DFT results

r2SCAN+D4 run on tetragonal Be2CdZn2Te5 in I-4m2 finished: lowest zone-centre optic mode frequency (negative when imaginary) = 33.44 cm-1, mean clamped-ion dielectric constant = 7.442, orientationally averaged refractive index in the long-wavelength limit = 2.728